First-principles data

## Ta₂RuAu [P4/mmm]
r2SCAN results
E_f: -0.19 eV atom⁻¹

## Al₈BC₆N [P3m1]
r2SCAN+rVV10 results
E_f: -0.34 eV atom⁻¹

## Ga₂IrO₅ [R3̄m]
r2SCAN results
E_f: -1.41 eV atom⁻¹

## molybdenum monoxide (MoO) [R3m]
r2SCAN results
E_f: -1.28 eV atom⁻¹

## Nb3Rh2As2 [Pmc21]
r2SCAN+rVV10 results
E_f: -0.62 eV atom⁻¹

## La₅Cu₄AgAl₁₅ [I4mm], NSP calculation
r2SCAN results
E_f: -0.50 eV atom⁻¹

## CuGaCrO₄ [C2/c]
r2SCAN+U results
E_f: -1.83 eV atom⁻¹

## MgW₂MoN₆ [R3m]
r2SCAN results
E_f: -0.66 eV atom⁻¹

## BiScTe₃ [C2/m]
r2SCAN+rVV10 results
E_f: -0.82 eV atom⁻¹

## Cu₅(BO₃)Se [C2/m]
r2SCAN+rVV10 results
E_f: -0.80 eV atom⁻¹

## Ga₅Si [Cmce]
r2SCAN results
E_f: 0.05 eV atom⁻¹

## Ba₃Fe₂ZrTi₂Ge₂N₆ [P4/nmm]
PBEsol results
E_f: -1.08 eV atom⁻¹

## Pd₄Zn₃ [R3̄]
r2SCAN results
E_f: -0.53 eV atom⁻¹

## ScAlZrSe₅ [P1̄]
r2SCAN+rVV10 results
E_f: -1.45 eV atom⁻¹

## YCF₇ [P2₁]
r2SCAN+rVV10 results
E_f: -3.08 eV atom⁻¹

## Cu₂ZnNiO₅ [Pna2₁]
r2SCAN+U results
E_f: -1.05 eV atom⁻¹

## Ni₂Pd₃ [R3̄m]
PBEsol results
E_f: 0.06 eV atom⁻¹

## Bi₂Sn₂O₅ [P4̄m2]
r2SCAN+rVV10 results
E_f: -1.27 eV atom⁻¹

## Ag₂BiSnO₆ [C2]
r2SCAN results
E_f: -0.78 eV atom⁻¹

## La2WO5(O2) [P212121]
r2SCAN+rVV10 results
E_f: -2.92 eV atom⁻¹

## TiMoC₂ [P6₃/mmc]
PBEsol results
E_f: -0.36 eV atom⁻¹

## MgMn₂Rh₂P₄ [P2₁/c]
r2SCAN results
E_f: -0.64 eV atom⁻¹

## ZrW [Fd3̄m]
r2SCAN results
E_f: 0.18 eV atom⁻¹

## TiSbTe₄ [P3]
r2SCAN+rVV10 results
E_f: -0.44 eV atom⁻¹

## ZnBe2Se3 [C2]
r2SCAN+rVV10 results
E_f: -0.89 eV atom⁻¹

## CoPdZn₂ [I4/mmm]
r2SCAN results
E_f: -0.24 eV atom⁻¹

## InW₃O₉ [Cm], NSP calculation
r2SCAN results
E_f: -2.17 eV atom⁻¹

## Si₃PCl [C2/m]
r2SCAN+rVV10 results
E_f: -0.39 eV atom⁻¹

## CoNbF₆ [P1̄]
r2SCAN+U results
E_f: -2.90 eV atom⁻¹

## SrMnO₂(SO₄) [Pnma]
r2SCAN+U results
E_f: -2.14 eV atom⁻¹

## LaBi₂ScO₆ [P4/mmm]
r2SCAN+rVV10 results
E_f: -2.38 eV atom⁻¹

## CaSn₂ [R3̄m]
r2SCAN results
E_f: -0.55 eV atom⁻¹